Relaxed structures from a DFT study of a Si vacancy near the interface of HfO2/SiO2 on Si(001)

They can include metastable forms and reference structures, such as a clean host or a free molecule. Learned potentials proposed many of the starting structures, and made any amorphous part.

A periodic cell (H4Hf33O130Si121, charge -2), relaxed in r2SCAN:
288
Lattice="10.8885 0 0 0 10.8885 0 1.0762 -0.3654 37.9438" pbc="T T T"
O 2.822 2.762 0.101
O 8.285 8.146 0.152
Si 4.006 3.879 0.294
Si 9.433 9.297 0.267
Si 1.567 1.764 0.427
Si 1.973 7.08 0.392
Si 4.063 9.419 0.436
Si 7.174 7.006 0.499
Si 7.476 1.832 0.586
Si 9.145 3.613 0.617
Si 2.79 0.085 1.635
Si 0.206 8.178 1.558
Si 8.449 0.05 1.723
Si 5.635 2.812 1.672
Si 3 5.491 1.728
Si 5.601 8.227 1.749
Si 8.275 5.425 1.809
Si 0.072 2.799 1.857
Si 4.225 1.417 3.006
Si 9.741 6.837 3.025
Si 1.485 9.57 3.024
Si 1.526 4.192 3.087
Si 4.31 6.836 3.143
Si 6.993 9.612 3.063
Si 9.745 1.334 3.206
Si 6.888 4.149 3.177
Si 5.589 0.067 4.411
Si 2.876 2.773 4.415
Si 2.877 8.225 4.402
Si 8.359 8.216 4.402
Si 0.206 -0.01 4.524
Si 8.307 2.746 4.46
Si 0.176 5.524 4.458
Si 5.612 5.516 4.568
Si 1.536 1.414 5.84
Si 6.942 1.405 5.816
Si 4.222 4.111 5.826
Si 9.688 4.136 5.801
Si 1.529 6.884 5.801
Si 4.236 9.583 5.791
Si 9.678 9.554 5.843
Si 7.012 6.905 5.854
Si 2.874 5.505 7.145
Si 2.901 0.055 7.189
Si 8.305 0.051 7.187
Si 5.6 2.764 7.183
Si 11.003 2.757 7.2
Si 8.353 5.5 7.189
Si 11.05 8.201 7.187
Si 5.627 8.283 7.207
Si 1.518 4.147 8.495
Si 6.99 4.12 8.53
Si 4.253 6.852 8.502
Si 1.505 9.575 8.538
Si 4.286 1.377 8.56
Si 9.568 1.446 8.611
Si 9.697 6.869 8.574
Si 6.937 9.688 8.634
Si 2.932 2.816 9.823
Si 10.977 0.033 9.871
Si 5.603 5.467 9.855
Si 11.072 5.475 9.89
Si 2.916 8.21 9.87
Si 8.308 8.253 9.915
Si 5.701 0.258 10.093
Si 8.104 2.715 10.066
Si 1.561 1.39 11.081
Si 4.5 3.905 11.228
Si 9.66 4.09 11.158
Si 1.597 6.806 11.22
Si 6.972 6.818 11.23
Si 4.352 9.559 11.17
Si 9.572 9.663 11.332
Si 6.343 2.002 12.064
Si 2.973 0.075 12.407
Si 11.045 2.665 12.423
Si 3.068 5.402 12.541
Si 8.352 5.448 12.558
Si 5.67 8.192 12.634
Si 11.069 8.203 12.553
Si 8.132 0.165 12.805
Si 4.526 1.27 13.738
Si 1.588 4 13.682
Si 1.689 9.546 13.72
Si 7.065 3.891 13.798
Si 9.767 6.793 13.904
Si 9.831 1.321 13.97
Si 4.299 6.821 14.023
Si 7.005 9.456 14.205
Si 2.805 2.459 14.937
Si 11.017 5.182 15.045
Si 0.66 0.172 15.126
Si 8.8 3.031 15.148
Si 5.949 5.572 15.172
Si 3.295 8.679 15.191
Si 5.05 10.348 15.211
Si 8.244 7.757 15.427
O 1.796 1.292 15.512
O 9.923 4.117 15.728
O 7.144 6.576 15.69
H 0.907 5.844 16.123
O 3.15 3.262 16.337
O 8.155 2.302 16.486
H 5.243 -0.082 16.625
O 5.271 5.182 16.629
O 11.273 10.302 16.581
O 2.491 8.586 16.677
O 8.873 8.02 16.959
Si 1.314 9.341 17.505
Si 2.65 3.336 17.861
Si 7.928 2.687 18.015
O 1.129 3.94 18.031
O 10.087 5.892 18.016
Si 5.361 4.587 18.099
O 6.517 3.461 18.166
Si 9.801 7.48 18.166
O 11.214 8.263 18.214
O 2.712 1.862 18.52
O 9.296 3.428 18.538
O 3.854 4.18 18.589
Si 10.572 4.458 18.602
O 2.01 10.202 18.709
O 7.633 1.374 18.899
O 5.919 5.604 19.262
Si 2.102 0.732 19.47
O 9.042 7.715 19.635
O 0.595 1.25 19.857
O 6.722 10.033 19.977
Si 7.598 0.505 20.231
O 10.803 4.7 20.196
O 9.173 0.192 20.535
Si 6.397 5.175 20.749
O 2.961 0.592 20.842
Si 10.451 1.009 21.044
O 7.854 4.541 21.052
Si 9.226 7.967 21.218
Hf 6.031 8.759 21.274
O 5.307 4.142 21.415
O 6.389 6.631 21.5
O 7.083 1.214 21.593
O 10.368 8.943 21.639
O 3.275 5.75 21.659
Hf 9.756 4.452 21.763
O 10.075 2.395 21.89
O 4.175 8.222 21.899
O 7.872 8.525 22.047
O 9.363 6.555 22.08
O 2.858 3.143 22.151
Si 3.912 4.353 22.169
O 1.575 7.69 22.15
O 11.154 0.284 22.322
Si 3.037 7.174 22.367
O 5.454 10.238 22.55
Hf 3.143 1.032 22.741
O 11.303 4.797 23.132
Hf 0.728 9.232 23.124
Hf 7.598 6.597 23.302
O 2.629 9.951 23.278
Hf 6.598 0.843 23.48
O 4.908 1.927 23.542
O 1.621 1.822 23.745
O 3.867 4.578 23.836
O 6.482 4.979 23.821
Hf 10.464 1.545 23.93
O 8.873 4.847 23.948
O 8.431 1.966 23.984
O 3.363 7.188 24.044
O 5.901 7.586 24.038
Hf 4.475 9.178 24.1
Hf 1.866 3.831 24.16
Hf 10.44 6.027 24.706
O 11.477 7.828 24.659
O 10.653 10.609 24.719
O 8.734 7.435 24.767
O 6.237 10.147 24.871
Hf 7.525 3.591 25.002
Hf 5.055 5.908 24.979
O 3.731 0.333 25.064
O 11.011 3.065 25.251
O 6.59 1.669 25.51
O 1.389 5.478 25.451
Hf 4.549 2.188 25.684
O 2.733 3.016 25.897
O 5.604 4.001 25.939
Hf 2.172 7.314 26.001
O 3.728 8.768 26.012
O 6.705 6.278 26.325
O 3.77 6.014 26.502
O 8.621 9.766 26.502
O 9.803 5.998 26.59
Hf 6.844 -0.233 26.727
O 1.471 0.775 26.846
Hf 8.314 7.58 26.759
Hf 10.54 10.422 26.776
O 8.007 3.757 26.899
O 1.298 9.124 26.86
Hf 3.04 10.473 26.89
O 9.935 1.451 27.033
Hf 0.953 2.715 27.147
O 4.701 0.912 27.343
O 6.495 8.845 27.548
Hf 6.52 4.918 27.885
O 9.989 7.948 28.001
O 1.958 6.907 28.061
O 7.27 1.143 28.173
O 10.4 3.918 28.19
O 2.245 3.798 28.314
Hf 8.887 2.499 28.372
O 4.909 3.698 28.474
Hf 3.396 5.473 28.494
O 8.039 6.175 28.536
Hf 9.97 5.86 28.736
O 5.235 6.41 28.841
O 2.789 9.725 28.863
O 10.629 10.337 28.862
Hf 0.846 8.516 28.969
Hf 5.599 1.886 29.197
O 0.926 1.874 29.341
O 7.307 3.473 29.396
Hf 5.762 8.352 29.377
O 5.414 10.517 29.668
O 3.724 1.525 29.884
O 11.077 6.944 30.099
Hf 2.352 2.984 30.199
O 9.283 1.885 30.264
O 2.898 5.127 30.375
O 7.377 8.226 30.355
Hf 3.605 10.383 30.522
Hf 10.9 0.495 30.578
O 9.541 4.674 30.726
O 4.409 8.495 30.884
O 0.922 9.37 30.878
O 5.846 2.518 31.232
Hf 7.928 3.257 31.392
O 1.94 0.869 31.596
O 1.05 3.697 31.653
Si 7.71 8.412 31.927
Si 10.572 4.517 31.954
O 3.499 3.394 32.061
O 7.065 4.939 32.065
Hf 11.165 7.883 32.145
O 2.393 7.226 32.249
O 9.171 7.844 32.172
O 9.879 0.103 32.27
O 7.468 9.957 32.313
Si 4.827 2.612 32.511
Hf 2.512 5.197 32.466
O 7.805 1.711 32.605
O 11.234 5.828 32.611
O 6.5 7.597 32.741
O 3.198 9.851 32.693
Si 8.408 0.257 32.925
O 4.252 1.124 32.862
O 4.718 5.958 32.933
Si 2.735 0.49 32.992
Hf 4.049 7.966 32.961
O 9.743 3.613 33.053
Si 6.369 5.946 33.088
O 5.428 3.33 33.843
O 11.167 8.745 33.92
O 1.907 0.795 34.304
O 2.435 5.227 34.419
O 8.251 0.09 34.544
O 7.172 5.847 34.499
Si 9.963 3.46 34.727
O 3.403 7.637 34.804
O 11.49 2.9 35.045
O 8.757 2.534 35.226
O 9.234 7.486 35.216
O 3.465 2.554 35.297
O 9.62 4.938 35.263
Si 1.936 1.971 35.444
Si 5.093 2.814 35.382
Si 10.727 8.165 35.363
O 6.176 1.581 35.499
Si 8.465 6.081 35.48
Si 2.426 6.478 35.451
Si 7.791 1.264 35.565
O 11.8 7.001 35.691
O 5.418 3.821 36.614
O 10.785 9.242 36.597
O 1.838 1.288 36.9
O 2.838 5.924 36.912
O 7.841 6.019 36.969
O 8.136 0.824 37.06
H 10.681 3.649 37.211
H 5.778 9.629 37.16
O 4.058 7.921 37.876

A periodic cell (H4Hf33O130Si121, charge -1, net moment 1 μB), relaxed in r2SCAN:
288
Lattice="10.8885 0 0 0 10.8885 0 1.0762 -0.3654 37.9438" pbc="T T T"
O 2.802 2.736 0.126
O 8.265 8.12 0.176
Si 3.988 3.852 0.292
Si 9.417 9.266 0.265
Si 1.545 1.735 0.417
Si 1.953 7.045 0.382
Si 4.045 9.39 0.432
Si 7.154 6.974 0.492
Si 7.457 1.796 0.579
Si 9.123 3.578 0.616
Si 2.767 0.053 1.625
Si 0.185 8.14 1.553
Si 8.43 0.014 1.722
Si 5.613 2.775 1.665
Si 2.974 5.458 1.728
Si 5.579 8.19 1.745
Si 8.249 5.389 1.805
Si 10.936 2.761 1.855
Si 4.197 1.383 2.998
Si 9.719 6.798 3.017
Si 1.466 9.533 3.011
Si 1.498 4.157 3.082
Si 4.285 6.803 3.138
Si 6.972 9.571 3.058
Si 9.724 1.297 3.203
Si 6.863 4.107 3.167
Si 5.564 0.032 4.394
Si 2.843 2.734 4.409
Si 2.852 8.191 4.395
Si 8.334 8.167 4.397
Si 8.282 2.707 4.451
Si 0.146 5.485 4.456
Si 0.187 10.836 4.513
Si 5.579 5.465 4.553
Si 1.503 1.377 5.84
Si 6.915 1.365 5.8
Si 4.186 4.07 5.819
Si 9.653 4.095 5.797
Si 1.504 6.845 5.79
Si 6.984 6.837 5.839
Si 9.661 9.507 5.824
Si 4.213 9.556 5.774
Si 2.836 5.458 7.141
Si 2.882 0.026 7.185
Si 8.283 0.005 7.154
Si 5.574 2.726 7.168
Si 10.961 2.719 7.198
Si 8.318 5.442 7.203
Si 5.588 8.216 7.159
Si 11.026 8.157 7.175
Si 1.473 4.107 8.496
Si 4.217 6.815 8.479
Si 1.485 9.54 8.51
Si 4.263 1.367 8.559
Si 9.531 1.383 8.603
Si 6.926 4.07 8.555
Si 9.68 6.812 8.56
Si 6.954 9.565 8.554
Si 10.969 -0.002 9.845
Si 2.895 2.795 9.832
Si 2.858 8.153 9.844
Si 11.009 5.415 9.903
Si 5.59 5.485 9.859
Si 8.31 8.188 9.908
Si 5.634 0.038 9.96
Si 8.088 2.678 10.082
Si 1.523 1.368 11.062
Si 9.593 4.069 11.237
Si 4.238 4.162 11.212
Si 1.499 6.812 11.217
Si 4.287 9.47 11.168
Si 6.967 6.795 11.251
Si 9.62 9.583 11.296
Si 6.612 1.371 11.711
Si 2.954 0.064 12.358
Si 11.047 2.663 12.424
Si 8.272 5.418 12.646
Si 2.95 5.552 12.605
Si 5.67 8.184 12.631
Si 11.042 8.183 12.583
Si 8.285 0.011 12.802
Si 4.602 1.315 13.515
Si 1.561 4.031 13.681
Si 1.68 9.553 13.697
Si 6.933 3.964 13.927
Si 9.725 6.783 13.924
Si 9.834 1.368 13.981
Si 4.308 6.881 14.061
Si 7.029 9.444 14.193
Si 2.881 2.521 14.862
Si 0.702 0.21 15.101
Si 10.985 5.178 15.063
Si 5.091 10.449 15.094
Si 8.731 3.057 15.165
Si 3.327 8.77 15.168
O 1.926 1.278 15.35
Si 5.954 5.669 15.267
Si 8.258 7.8 15.472
O 9.904 4.105 15.729
O 7.078 6.737 15.818
H 0.905 5.848 16.11
O 3.189 3.26 16.298
H 5.265 0.128 16.466
O 8.195 2.245 16.497
O 0.472 10.392 16.581
O 5.183 5.321 16.679
O 2.567 8.684 16.663
O 8.947 8.087 16.956
Si 1.373 9.399 17.511
Si 2.667 3.335 17.829
Si 7.932 2.719 18.005
O 6.54 3.538 18.021
O 1.144 3.948 17.985
O 10.133 5.922 17.994
Si 5.355 4.628 18.104
Si 9.862 7.512 18.166
O 11.279 8.288 18.167
O 2.716 1.852 18.461
O 9.303 3.467 18.506
O 3.863 4.162 18.58
Si 10.594 4.477 18.589
O 2.043 10.22 18.744
O 7.574 1.466 18.944
O 5.924 5.599 19.287
Si 2.135 0.765 19.483
O 9.1 7.745 19.622
O 0.633 1.293 19.864
O 6.74 10.067 19.976
Si 7.611 0.54 20.242
O 10.828 4.707 20.178
O 9.201 0.241 20.474
O 3.008 0.645 20.84
Si 6.417 5.191 20.773
Si 10.47 1.042 21.036
O 7.877 4.556 21.048
Si 9.254 7.992 21.213
Hf 6.05 8.793 21.283
O 5.33 4.155 21.435
O 6.414 6.655 21.501
O 7.129 1.22 21.625
O 10.395 8.972 21.625
O 3.302 5.771 21.657
Hf 9.783 4.478 21.762
O 10.087 2.422 21.885
O 4.195 8.244 21.888
O 7.9 8.552 22.034
O 9.384 6.579 22.067
O 1.595 7.711 22.144
O 2.877 3.167 22.162
Si 3.932 4.376 22.181
O 11.155 0.306 22.315
Si 3.058 7.197 22.362
O 5.468 10.266 22.558
Hf 3.173 1.058 22.756
O 11.325 4.819 23.127
Hf 0.747 9.253 23.122
Hf 7.621 6.623 23.303
O 2.646 9.975 23.268
Hf 6.619 0.86 23.506
O 4.932 1.954 23.556
O 1.637 1.838 23.742
O 3.882 4.606 23.843
O 6.504 5.007 23.82
Hf 10.479 1.563 23.928
O 8.894 4.868 23.937
O 8.449 1.988 23.994
O 3.384 7.214 24.04
O 5.923 7.613 24.033
Hf 4.489 9.2 24.105
Hf 1.884 3.848 24.163
Hf 10.458 6.044 24.709
O 11.496 7.844 24.652
O 10.671 10.625 24.715
O 8.755 7.454 24.768
O 6.253 10.161 24.881
Hf 7.545 3.614 25.003
Hf 5.076 5.934 24.979
O 3.748 0.351 25.062
O 11.027 3.085 25.248
O 6.611 1.685 25.525
O 1.407 5.495 25.451
Hf 4.57 2.208 25.699
O 2.749 3.03 25.897
O 5.622 4.022 25.934
Hf 2.188 7.33 26
O 3.745 8.786 26.014
O 6.722 6.292 26.325
O 3.787 6.033 26.501
O 8.637 9.778 26.505
O 9.817 6.008 26.59
Hf 6.859 -0.227 26.739
O 1.485 0.789 26.843
Hf 8.329 7.593 26.763
Hf 10.555 10.438 26.772
O 8.023 3.77 26.902
O 1.31 9.135 26.859
Hf 3.054 10.488 26.892
O 9.948 1.466 27.03
Hf 0.963 2.728 27.143
O 4.716 0.918 27.347
O 6.516 8.847 27.553
Hf 6.531 4.927 27.883
O 10 7.953 28.007
O 1.968 6.916 28.06
O 7.285 1.149 28.182
O 10.413 3.927 28.194
O 2.256 3.804 28.313
Hf 8.899 2.508 28.373
O 4.921 3.696 28.46
Hf 3.404 5.48 28.488
O 8.05 6.182 28.537
Hf 9.98 5.868 28.737
O 5.244 6.411 28.842
O 2.797 9.733 28.862
O 10.64 10.345 28.859
Hf 0.855 8.524 28.968
Hf 5.61 1.893 29.196
O 0.932 1.88 29.341
O 7.313 3.478 29.397
Hf 5.772 8.352 29.377
O 5.423 10.515 29.665
O 3.735 1.528 29.887
O 11.086 6.949 30.104
Hf 2.36 2.986 30.195
O 9.29 1.891 30.268
O 2.91 5.13 30.372
O 7.383 8.218 30.359
Hf 3.617 10.386 30.519
Hf 10.906 0.5 30.575
O 9.544 4.677 30.732
O 4.418 8.495 30.888
O 0.926 9.374 30.878
O 5.853 2.519 31.236
Hf 7.934 3.258 31.389
O 1.947 0.872 31.594
O 1.057 3.703 31.65
Si 7.713 8.411 31.93
Si 10.578 4.518 31.955
O 3.504 3.396 32.062
O 7.069 4.938 32.067
Hf 11.166 7.884 32.137
O 9.174 7.846 32.182
O 9.884 0.101 32.268
O 2.395 7.229 32.251
O 7.468 9.958 32.307
Si 4.831 2.613 32.509
Hf 2.516 5.2 32.455
O 7.812 1.714 32.612
O 11.237 5.831 32.615
O 6.504 7.598 32.748
O 3.204 9.851 32.696
Si 8.412 0.256 32.917
O 4.255 1.127 32.871
O 4.719 5.958 32.93
Si 2.739 0.489 32.988
Hf 4.052 7.968 32.957
O 9.752 3.61 33.057
Si 6.369 5.946 33.084
O 5.425 3.327 33.849
O 11.17 8.734 33.927
O 1.906 0.79 34.301
O 2.434 5.213 34.414
O 8.254 0.08 34.539
O 7.168 5.839 34.5
Si 9.964 3.45 34.724
O 3.406 7.625 34.81
O 11.489 2.894 35.058
O 8.764 2.522 35.239
O 9.233 7.472 35.23
O 3.464 2.539 35.316
O 9.617 4.924 35.275
Si 1.932 1.961 35.439
Si 5.09 2.802 35.378
Si 2.426 6.464 35.44
Si 10.728 8.147 35.36
O 6.178 1.574 35.505
Si 8.461 6.066 35.474
Si 7.792 1.252 35.555
O 11.803 6.99 35.705
O 5.406 3.8 36.627
O 10.773 9.219 36.607
O 1.824 1.269 36.896
O 2.833 5.894 36.905
O 7.83 5.996 36.966
O 8.128 0.797 37.055
H 10.669 3.62 37.218
H 5.766 9.599 37.162
O 4.037 7.892 37.889

A periodic cell (H4Hf33O130Si121, charge -1, net moment 1 μB), relaxed in r2SCAN:
288
Lattice="10.8885 0 0 0 10.8885 0 1.0762 -0.3654 37.9438" pbc="T T T"
O 2.902 2.738 0.127
O 8.364 8.12 0.179
Si 4.08 3.866 0.288
Si 9.505 9.279 0.263
Si 1.638 1.746 0.425
Si 2.049 7.065 0.377
Si 4.149 9.4 0.429
Si 7.243 6.985 0.499
Si 7.555 1.809 0.572
Si 9.228 3.591 0.609
Si 2.874 0.065 1.626
Si 0.29 8.165 1.55
Si 8.532 0.033 1.721
Si 5.725 2.795 1.662
Si 3.075 5.478 1.723
Si 8.356 5.401 1.8
Si 5.681 8.21 1.754
Si 0.151 2.782 1.862
Si 4.322 1.396 2.991
Si 9.833 6.809 3.009
Si 1.58 9.545 3.017
Si 1.611 4.173 3.085
Si 4.392 6.817 3.142
Si 7.083 9.589 3.061
Si 9.836 1.308 3.206
Si 6.988 4.115 3.175
Si 5.685 0.05 4.404
Si 2.981 2.756 4.397
Si 2.968 8.206 4.412
Si 8.454 8.181 4.385
Si 0.311 -0.032 4.515
Si 8.421 2.727 4.471
Si 0.267 5.509 4.459
Si 5.697 5.475 4.547
Si 1.666 1.389 5.82
Si 7.036 1.393 5.805
Si 4.302 4.099 5.829
Si 9.82 4.105 5.826
Si 7.112 6.841 5.819
Si 1.621 6.859 5.81
Si 9.784 9.517 5.813
Si 4.34 9.569 5.793
Si 8.424 0.031 7.134
Si 3.009 0.047 7.206
Si 5.684 2.75 7.174
Si 0.324 2.755 7.208
Si 2.964 5.487 7.175
Si 8.445 5.457 7.191
Si 0.256 8.179 7.185
Si 5.719 8.202 7.151
Si 9.78 1.392 8.511
Si 7.038 4.106 8.539
Si 4.335 6.842 8.52
Si 1.613 9.55 8.53
Si 7.085 9.568 8.502
Si 4.374 1.409 8.59
Si 1.712 4.119 8.618
Si 9.806 6.813 8.556
Si 5.739 0.01 9.89
Si 11.139 0.032 9.871
Si 8.36 2.696 9.89
Si 11.147 5.439 9.919
Si 5.699 5.502 9.899
Si 2.985 8.2 9.896
Si 8.441 8.227 9.869
Si 3.177 2.839 10.053
Si 1.662 1.414 11.145
Si 9.689 4.1 11.207
Si 1.633 6.812 11.247
Si 7.034 6.907 11.196
Si 4.362 9.576 11.244
Si 7.037 1.328 11.309
Si 9.764 9.571 11.273
Si 4.665 4.208 11.585
Si 11.057 2.653 12.441
Si 3.081 0.179 12.523
Si 8.269 5.465 12.532
Si 5.666 8.188 12.65
Si 11.153 8.197 12.595
Si 8.313 -0.082 12.728
Si 2.984 5.508 12.691
Si 6.585 4.041 13.58
Si 1.512 4.005 13.758
Si 9.693 6.842 13.85
Si 1.68 9.667 13.755
Si 9.732 1.325 13.925
Si 4.499 1.461 13.939
Si 4.2 6.972 14.102
Si 6.936 9.473 14.21
Si 8.4 2.963 14.933
Si 10.754 5.125 14.969
Si 2.671 2.445 15.055
Si 0.525 0.215 15.178
Si 5.806 5.684 15.199
Si 3.247 8.823 15.267
Si 5.031 10.462 15.284
O 9.467 4.146 15.391
Si 8.185 7.782 15.417
O 1.548 1.393 15.661
O 7.096 6.587 15.659
H 0.527 5.657 16.176
O 7.819 2.35 16.345
O 3.056 3.306 16.4
O 11.131 10.249 16.564
H 5.363 -0.095 16.704
O 5.192 5.236 16.654
O 2.429 8.645 16.723
O 8.817 8.036 16.936
Si 1.209 9.36 17.532
Si 7.764 2.69 17.921
Si 2.541 3.388 17.917
O 1.002 3.956 18.02
O 9.954 5.895 18.025
Si 5.252 4.626 18.127
O 6.359 3.45 18.18
Si 9.711 7.488 18.174
O 11.14 8.244 18.22
O 9.171 3.423 18.338
O 2.639 1.922 18.583
O 3.733 4.273 18.619
Si 10.43 4.445 18.582
O 1.876 10.266 18.705
O 7.562 1.365 18.816
O 5.862 5.631 19.266
Si 2.007 0.776 19.503
O 8.944 7.748 19.624
O 11.397 1.306 19.884
O 6.647 10.053 19.951
Si 7.515 0.534 20.187
O 10.644 4.626 20.172
O 9.09 0.227 20.503
Si 6.343 5.194 20.755
O 2.872 0.588 20.859
O 7.791 4.539 21.038
Si 10.358 1.031 21.06
Si 9.16 7.989 21.211
Hf 5.978 8.782 21.267
O 5.251 4.16 21.409
O 7.001 1.248 21.547
O 6.349 6.652 21.5
O 10.328 8.945 21.601
O 3.221 5.762 21.655
Hf 9.671 4.454 21.799
O 9.993 2.407 21.918
O 4.129 8.233 21.896
O 7.819 8.562 22.047
O 9.292 6.571 22.06
O 1.527 7.701 22.142
O 2.811 3.153 22.154
Si 3.861 4.367 22.171
O 11.045 0.284 22.33
Si 2.988 7.186 22.365
O 5.391 10.263 22.536
Hf 3.099 1.038 22.756
O 11.256 4.815 23.123
Hf 0.67 9.238 23.115
Hf 7.549 6.625 23.311
O 2.568 9.958 23.277
Hf 6.55 0.866 23.454
O 4.865 1.95 23.54
O 1.562 1.823 23.731
O 3.819 4.595 23.834
O 6.439 4.997 23.812
Hf 10.409 1.545 23.95
O 8.827 4.861 23.943
O 8.376 1.975 23.976
O 3.32 7.201 24.04
O 5.856 7.605 24.043
Hf 4.428 9.194 24.095
Hf 1.816 3.837 24.151
Hf 10.402 6.034 24.709
O 11.435 7.833 24.652
O 10.617 10.606 24.727
O 8.702 7.448 24.767
O 6.203 10.165 24.848
O 3.692 0.341 25.047
Hf 7.474 3.602 25.001
Hf 5.013 5.918 24.976
O 10.971 3.08 25.25
O 1.354 5.486 25.445
O 6.547 1.679 25.501
Hf 4.513 2.197 25.683
O 2.691 3.02 25.884
O 5.561 4.011 25.932
Hf 2.135 7.322 25.993
O 3.696 8.777 26.005
O 6.679 6.276 26.319
O 3.734 6.026 26.5
O 8.587 9.772 26.499
O 9.77 6.003 26.592
Hf 6.807 -0.229 26.709
O 1.44 0.781 26.845
Hf 8.282 7.588 26.761
Hf 10.507 10.421 26.779
O 7.974 3.759 26.893
O 1.267 9.126 26.857
Hf 3.008 10.478 26.886
O 9.908 1.454 27.021
Hf 0.928 2.722 27.143
O 4.67 0.91 27.334
O 6.469 8.844 27.536
Hf 6.494 4.923 27.887
O 9.96 7.956 28
O 1.923 6.908 28.057
O 7.244 1.145 28.157
O 10.372 3.92 28.188
O 2.225 3.804 28.31
Hf 8.86 2.499 28.362
O 4.889 3.693 28.473
Hf 3.368 5.484 28.488
O 8.013 6.178 28.54
Hf 9.946 5.865 28.733
O 5.211 6.412 28.835
O 2.767 9.723 28.853
O 10.609 10.341 28.867
Hf 0.823 8.52 28.965
Hf 5.583 1.884 29.192
O 0.917 1.879 29.346
O 7.291 3.476 29.395
Hf 5.756 8.354 29.374
O 5.395 10.508 29.656
O 3.713 1.518 29.887
O 11.053 6.949 30.1
Hf 2.351 2.987 30.193
O 9.265 1.88 30.256
O 2.888 5.129 30.374
O 7.372 8.232 30.355
Hf 3.586 10.374 30.513
Hf 10.893 0.5 30.575
O 9.539 4.665 30.737
O 4.4 8.489 30.88
O 0.927 9.37 30.873
O 5.85 2.504 31.23
Hf 7.925 3.252 31.385
O 1.938 0.866 31.604
O 1.058 3.694 31.656
Si 7.711 8.421 31.925
Si 10.578 4.511 31.958
O 3.511 3.398 32.059
O 7.076 4.935 32.075
Hf 11.167 7.88 32.135
O 9.174 7.86 32.18
O 9.883 0.104 32.27
O 2.399 7.221 32.251
O 7.465 9.966 32.312
Si 4.834 2.607 32.51
Hf 2.517 5.194 32.462
O 7.814 1.72 32.622
O 11.238 5.826 32.611
O 6.508 7.6 32.745
O 3.205 9.847 32.693
Si 8.412 0.26 32.923
O 4.255 1.126 32.875
O 4.732 5.956 32.942
Si 2.742 0.485 32.993
Hf 4.059 7.964 32.951
O 9.768 3.603 33.069
Si 6.383 5.949 33.093
O 5.449 3.318 33.843
O 11.197 8.728 33.922
O 1.932 0.789 34.319
O 2.448 5.218 34.421
O 8.272 0.081 34.545
O 7.197 5.852 34.505
Si 9.994 3.451 34.732
O 3.421 7.635 34.806
O 11.521 2.894 35.069
O 9.267 7.48 35.234
O 8.797 2.523 35.252
O 3.499 2.552 35.322
O 9.646 4.927 35.279
Si 5.128 2.807 35.38
Si 2.454 6.471 35.446
Si 10.763 8.152 35.363
O 6.213 1.577 35.52
Si 1.97 1.967 35.452
Si 8.494 6.075 35.478
Si 7.826 1.253 35.568
O 11.831 6.99 35.719
O 5.464 3.816 36.615
O 10.83 9.235 36.6
O 1.891 1.282 36.916
O 2.891 5.915 36.907
O 7.882 6.012 36.979
O 8.184 0.797 37.064
H 10.784 3.644 37.219
H 5.876 9.608 37.162
O 4.148 7.898 37.878
